{"compound": "zincblende GaAs", "system": "tellurium incorporated on the arsenic sublattice (Te_As), charge +1, atom: Ga with 3 As at 2.43 Å and 1 Te at 2.68 Å, 2.7 Å from the defect", "method": "HSE06 ΔSCF on r2SCAN geometries", "remark": "such values missed their lab check, which had only other elements; one k-point can split like atoms by about 0.3 eV", "Ga 2p core-level shift relative to the perfect crystal [eV]": 0.48}
{"compound": "IrSi", "space_group": "Pnma", "system": "In migration by the vacancy mechanism, on Si's site, paired with a vacancy of Si, axes b < a < c", "method": "r²SCAN", "remark": "not checked against measurements", "solute–vacancy binding energy (positive = attractive) [eV]": 0.42}
{"compound": "Ge(100)-(2×1) with two H atoms per dimer, one at each end", "system": "O atom (in HO3Ru; bonded to H and Ru, and to Ge of the surface) of reacted RuO4 (split into GeHO3Ru (with GeH from the slab, on Ge) and O (on Ge)), coverage 0.78 per nm²", "method": "PBEsol ΔSCF on r2SCAN+rVV10 geometries", "remark": "its lab check passed, but had no case like this; other products may be lower; less sure, as electrons probably drifted into a level that the hole pulls down", "O 1s binding energy (referenced to the vacuum level of the adsorbate-free surface, calibrated to one measured line) [eV]": 536.00}
{"compound": "hexagonal La2O3", "space_group": "P-3m1", "system": "bismuth incorporated on the lanthanum sublattice (Bi_La)", "method": "DD-RSH-CAM", "remark": "spin-orbit coupling matters here, and is left out; r2SCAN misplaces the host's 4f levels; the host's gap may be too wide", "transition level (0/2-) above Ev [eV]": 4.58, "transition level (0/2-) below Ec [eV]": 1.65, "transition level (2-/4-) above Ev [eV]": 4.70, "transition level (2-/4-) below Ec [eV]": 1.54}
{"compound": "reaction AlH3(N(CH3)3)* → AlH3* + N(CH3)3* on Al/Ni-terminated NiAl(110) precovered with 1.2 iPr-amd per nm²", "system": "1.64 nm² cell, iPr-amd: N,N'-diisopropylacetamidinate", "method": "optB88-vdW//rev-vdW-DF2", "remark": "the same calculation in rev-vdW-DF2 missed its lab check on clean surfaces' barriers; only an estimate, as no saddle converged; the clean surface's cell may differ in width; the clean surface's value is doubtful", "transition-state energy relative to that on the clean surface, both referenced to the gas phase [eV]": 0.17}
{"compound": "Zn4SeS3", "space_group": "P-43m", "system": "tungsten in an interstitial position (W_i), an ordered alloy, in the growth that favours it most, with chemical potentials relative to the elements of 0 eV for W", "method": "r2SCAN with HSE06 band edges", "remark": "a lower state may be missing; an unsure finite-size correction; not checked against measurements", "formation energy at the VBM for charge state +4 [eV]": 2.09, "formation energy at the VBM for charge state +3 [eV]": 1.41}
{"compound": "W_2 on clean rutile TiO2(110)", "system": "lowest form found, unreacted with the surface", "method": "rev-vdW-DF2", "remark": "the same calculation in r2SCAN+rVV10 missed its lab check; rests on an intact structure that is metastable against reacting with the surface; depends on the slab's thickness", "energy per atom to break the cluster up completely into isolated adatoms on the surface [eV]": 0.79, "reaction energy for cluster(N) → cluster(N−1) + isolated adatom, all adsorbed [eV]": 1.59, "formation energy per atom relative to the bulk metal [eV]": 3.44, "binding energy per atom relative to free atoms (positive = bound) [eV]": 5.29}
{"compound": "Al4Sb3As", "space_group": "P-43m", "system": "argon in an interstitial position (Ar_i), an ordered alloy", "method": "DD-RSH-CAM", "remark": "a lower state may be missing; this method missed its lab check", "sole stable charge state [e]": 0.00}